According to r2SCAN meta-GGA, a neutral Sr vacancy (next to 4 Cu and 10 Sn) in Sn7Cu2Sr3 in P2/m (24-atom host supercell, chemical potentials taken from the elemental phases) has an E_f of 3.00 eV.